{"formula": "LaIrSn3", "case": "(100) thin film, thickness t ≈ 10 Å (ordered-cell indices), Al substitution at the outermost Sn sites", "xc": "BLYP", "N(E) within ~0.2 eV of E_F [states/eV per atom]": 0.550}
{"formula": "Mn2Pd3Au6 (100) surface", "sg": "C2/m, monoclinic", "case": "film thickness 8.6 Å", "xc": "PBEsol", "workfunction [eV]": 4.9}
{"formula": "PtAu", "sg": "P4/nmm, tetragonal", "xc": "HSE06", "remark": "doubtful: it includes the strain energy of another functional's geometry", "E_form [eV/atom]": 0.0}
{"formula": "PdTeO3", "sg": "P21/m", "xc": "r²SCAN+rVV10", "hole effective mass m_h* harmonically averaged over directions [m_0]": 1.546}